formula & system & method & remark & result \\
\hline
amorphous oxide of In and Ga in the atomic ratio 1:2 & Ga atom (bonded to 6 O at 1.94 to 2.08 Å), pristine, quenched model 3 & LAK on r2SCAN geometries & such values missed their lab check; a learned potential made the glass & C_Q(⁷¹Ga) 8.7 MHz \\
non-crystalline Ga$_{2}$O$_{3}$ & Ga atom (bonded to 5 O; to 4 O without the defect; 3.81 Å from the defect) at an O vacancy holding two H (charge 0; as two H on metals; the missing O was bonded to 3 Ga; nearest metals Ga at 1.7 Å, Ga at 2.1 Å, Ga at 2.9 Å, Ga at 3.2 Å and Ga at 3.5 Å) & HSE06 on r2SCAN geometries & such values missed their lab check; a learned potential made the glass & C_Q(⁷¹Ga) -27.6 MHz \\
amorphous Ga-Zn oxide (Ga:Zn = 5:1) & Ga atom (bonded to 4 O; 3.90 Å from the defect) at an O vacancy holding one H (charge -1; as H on metal; the missing O was bonded to 3 Ga; nearest metals Ga at 1.8 Å, Ga at 1.8 Å, Ga at 2.5 Å, Ga at 3.4 Å and Ga at 3.7 Å) & r²SCAN & such values missed their lab check; a learned potential made the glass; metals trap two of the electrons & C_Q(⁷¹Ga) 10.9 MHz; EFG tensor asymmetry 0.06 \\
amorphous oxide of In and Ga in the atomic ratio 1:5 & Ga atom (bonded to 5 O at 1.88 to 2.00 Å) (the lower in coupling of 2 such), pristine, quenched model 4 & LAK on r2SCAN geometries & such values missed their lab check; a learned potential made the glass & C_Q(⁷¹Ga) -24.0 MHz \\
amorphous Ga-Zn oxide (Ga:Zn = 2:1) & Ga atom (neighbours O at 1.84, 1.88 and 1.94 Å; H at 1.60 Å; nearest metal Ga at 2.86 Å; 1.6 Å from the defect) at an O vacancy holding two H (charge 0; as two H on metals; the missing O was bonded to 2 Ga and 1 Zn; nearest metals Ga at 2.0 Å, Zn at 2.0 Å, Ga at 2.3 Å, Ga at 3.2 Å and Ga at 3.2 Å) & HSE06 on r2SCAN geometries & such values missed their lab check; a learned potential made the glass & C_Q(⁷¹Ga) -17.0 MHz; EFG tensor asymmetry 0.57 \\
amorphous Ga-Zn oxide (Ga:Zn = 1:1) & Ga atom (bonded to 4 O at 1.84 to 1.89 Å), defect-free, quenched sample 5 & r2SCAN with semicore states & such values missed their lab check; a learned potential made the glass & C_Q(⁷¹Ga) 38.6 MHz \\
amorphous In-Ga-Zn-O (In:Ga:Zn = 1:4:1) & Ga atom (bonded to 5 O at 1.85 to 1.97 Å), pristine, quenched model 8 & r2SCAN with semicore states & such values missed their lab check; a learned potential made the glass & C_Q(⁷¹Ga) 21.4 MHz \\
amorphous In-Ga-Zn-O (In:Ga:Zn = 2:3:1) & Ga atom (bonded to 5 O at 1.89 to 2.04 Å), pristine, quenched model 8 & r2SCAN with semicore states & such values missed their lab check; a learned potential made the glass; the sign means little, as η is near 1 & C_Q(⁷¹Ga) -18.4 MHz \\